Calculated properties

Hf3ZrCN3 (Pm-3m)
functional: DFT-r2SCAN
remark: metallic, and in good metals electrons carry most of the heat
bulk-to-shear modulus ratio: 1.46
compressional wave velocity: 6.60 km/s
transverse speed of sound: 3.95 km/s
average speed of sound: 4.37 km/s
Debye temp.: 570 K
κL,min: 1.5 W/(m·K)

La5Ag (P4/mmm)
functional: DFT-r2SCAN
hyperbolic window width: 0.00 eV
mean interband ε″ (800–2500 nm): 45